[DFT-PBEsol] hydroxylated (101) face of α-cristobalite SiO2 with 4.9 OH nm⁻² present as single silanols, band of the O-H stretch of OH bonded to Si (mixed with the O-H stretch of OH bonded to B and Hf; 2 modes per cell) at the reacting site after the step B-O-H* + HfCl4 → B-O-HfCl3* + HCl (earlier: BCl3 binds at O-H and loses Cl as HCl, then H2O replaces the grafted group's Cl with OH, releasing HCl (twice)), cell area 1.6 nm² (remark: such values missed their lab check in r2SCAN+rVV10; the product may have lower forms): intensity-weighted harmonic frequency ΣI_iω_i/ΣI_i = 3629 cm^-1